First-principles data

r2SCAN+rVV10 run on freestanding ZrO₂ membrane with (001) faces and 6 cation layers, derived from the polar oIII polymorph (Pca2_1), polar axis c, at +3% biaxial strain, with 1 × (OH⁻ added on the positive face and H⁺ added on the negative face) per 28 Å² cell (remark: not checked against measurements) finished: effective coordination number in cation layer 1 (counted from the polarization's positive face) = 5.4, effective coordination number in cation layer 2 (counted from the polarization's positive face) = 6.8, effective coordination number in cation layer 3 (counted from the polarization's positive face) = 6.6, effective coordination number in cation layer 4 (counted from the polarization's positive face) = 6.7, effective coordination number in cation layer 5 (counted from the polarization's positive face) = 6.0, effective coordination number in cation layer 6 (counted from the polarization's positive face) = 5.5
r2SCAN+rVV10 run on freestanding Hf₀.₅Zr₀.₅O₂ membrane with (011) faces and 8 cation layers, derived from the polar oIII polymorph (Pca2_1), polar axis c, Hf and Zr in alternate planes, at +3% biaxial strain, bare, faces named by its polarization as cut (remark: not checked against measurements; the film left that phase as it relaxed, and what it became depends on the search) finished: effective coordination number in cation layer 1 (counted from the polarization's positive face) = 5.3, effective coordination number in cation layer 2 (counted from the polarization's positive face) = 6.2, effective coordination number in cation layer 3 (counted from the polarization's positive face) = 5.9, effective coordination number in cation layer 4 (counted from the polarization's positive face) = 6.0, effective coordination number in cation layer 5 (counted from the polarization's positive face) = 6.0, effective coordination number in cation layer 6 (counted from the polarization's positive face) = 5.9
r2SCAN+rVV10 run on freestanding HfO₂ membrane with (001) faces and 6 cation layers, derived from the polar oIII polymorph (Pca2_1), polar axis c, at -3% biaxial strain, with 1 × (OH⁻ added on the positive face and H⁺ added on the negative face) per 25 Å² cell (remark: not checked against measurements) finished: effective coordination number in cation layer 1 (counted from the polarization's positive face) = 5.6, effective coordination number in cation layer 2 (counted from the polarization's positive face) = 6.8, effective coordination number in cation layer 3 (counted from the polarization's positive face) = 6.8, effective coordination number in cation layer 4 (counted from the polarization's positive face) = 6.8, effective coordination number in cation layer 5 (counted from the polarization's positive face) = 6.7, effective coordination number in cation layer 6 (counted from the polarization's positive face) = 5.8
r2SCAN+rVV10 run on freestanding (110)-oriented rutile TiO₂ (P42/mnm) film 2 cation layers thick, bare (remark: not checked against measurements) finished: effective coordination number in cation layer 1 (counted from the surface, mean of both faces) = 4.9